wurtzite AlN with Zn on 8.33% of the cation sites and Si on 8.33% of the cation sites ((0001) film at +1% biaxial strain, one quasi-random Al40Zn4Si4N48 cell) was studied in r2SCAN+rVV10, where its mass density ρ equals 3.491 g/cm3, its effective frequency of polar phonons polarized perpendicular to c equals 640 cm^-1 and its c-axis effective polar phonon wavenumber equals 596 cm^-1. solid Ga(iPr-guan)2(NMe2) (molecular crystal, sp. gr. P21/c, Z(primitive) = 4) was studied in rev-vdW-DF2, where its ρ$_{calc}$ equals 1.188 g/cm3 and its unique-axis lattice constant equals 15.917 Å. Within r2SCAN+rVV10, polar orthorhombic (Pca21) ZrO2 with Ba on 3.12% of the cation sites and compensating vacancies on 1.56% of the O sites ((001) film at -2% biaxial strain, one quasi-random Zr31BaO63 cell) is found to have a mass density ρ of 6.191 g/cm3 and an effective polar vibrational mode frequency of 317 cm^-1. germanium-doped tetragonal-phase ZrO$_{2}$ (P42/nmc), doping level 6.25% of cation sites (polar-phase (111) in-plane lattice, ε$_{∥}$ = +1%, this phase in its lowest-energy epitaxial orientation, single quasirandom Zr$_{30}$Ge$_{2}$O$_{64}$ supercell) was studied in r2SCAN+rVV10, where its mass density ρ equals 5.991 g/cm3 and its effective polar vibrational mode frequency equals 226 cm^-1. Hf$_{0.75}$Zr$_{0.25}$O$_{2}$ with the monoclinic P21/c structure, Sr acceptors on 6.25% of the cation sublattice, O-site vacancies (3.12%) providing charge compensation (zero external stress, random alloy modelled by one Hf$_{23}$Zr$_{7}$Sr$_{2}$O$_{62}$ SQS) was studied in r2SCAN+rVV10, where its mass density ρ equals 8.805 g/cm3 and its effective polar vibrational mode frequency equals 335 cm^-1. Randomly placed Si vacancies in Ni2Si [Pnma] (3.1 per 100 lattice sites, or 9% of the Si sites) was studied in DFT (PBEsol), where its ρ$_{calc}$ equals 7.60 g/cm3 and its volume change relative to the perfect crystal with the same number of lattice sites (uncertainty at least 0.5 percentage points) equals -1.7 %. monoclinic (P21/c) HfO2 with Sm on 18.8% of the cation sites and compensating vacancies on 4.69% of the O sites (stress-free, one quasi-random Hf26Sm6O61 cell) was studied in r2SCAN+rVV10, where its mass density ρ equals 9.462 g/cm3 and its effective polar vibrational mode frequency equals 326 cm^-1. Anti-site disordering in vanadium disilicide (VSi$_{2}$) [No. 180] (long-range order parameter S = 0.50, with 1 fully ordered and 0 fully disordered) was studied in DFT (PBEsol) (remark: the lattice partly rebuilt itself on relaxing; a cell changed shape, which a film might not allow), where its ρ$_{calc}$ equals 4.52 g/cm3 and its volume change relative to the perfect crystal with the same number of lattice sites (uncertainty at least 0.5 percentage points) equals 5.3 %. polar orthorhombic (Pca21) ZrO$_{2}$ with Y on 6.25% of the cation sites and compensating vacancies on 1.56% of the O sites ((111) layer biaxially strained by -3%, one Zr$_{30}$Y$_{2}$O$_{63}$ quasirandom cell, no configurational averaging) was studied in r2SCAN+rVV10, where its mass density ρ equals 6.132 g/cm3 and its effective polar vibrational mode frequency equals 298 cm^-1. ZrO$_{2}$:Ti (Pca2₁, Ti on 6.25% of cation sites) ((111) layer biaxially strained by 0%, one Zr$_{30}$Ti$_{2}$O$_{64}$ quasirandom cell, no configurational averaging) was studied in r2SCAN+rVV10, where its mass density ρ equals 5.958 g/cm3 and its effective polar vibrational mode frequency equals 294 cm^-1. Randomly distributed C interstitials in cobalt monosilicide (CoSi) [No. 198] (3.1 for every 100 atomic sites of the perfect crystal) was studied in DFT (PBEsol) (remark: the interstitials may not be on their most stable site), where its ρ$_{calc}$ equals 6.74 g/cm3 and its volume change relative to the perfect crystal with the same number of lattice sites (uncertainty at least 0.5 percentage points) equals 2.5 %. Si-doped monoclinic Hf$_{0.5}$Zr$_{0.5}$O$_{2}$ (P21/c) with 6.25% of cation sites doped and uncompensated O vacancies on 1.56% of O sites (zero external stress, random alloy modelled by one Hf$_{15}$Zr$_{15}$Si$_{2}$O$_{63}$ SQS) was studied in r2SCAN+rVV10, where its mass density ρ equals 7.707 g/cm3 and its effective polar vibrational mode frequency equals 349 cm^-1.